Ta2VO6 [P42/mnm], start: r²SCAN+U
functional: spin-polarised G0W0 from r2SCAN+U (with r2SCAN+U's spin-orbit coupling added)
lowest unoccupied d level relative to the conduction band minimum from G₀W₀ on top of r²SCAN+U including spin-orbit coupling: 0.00 eV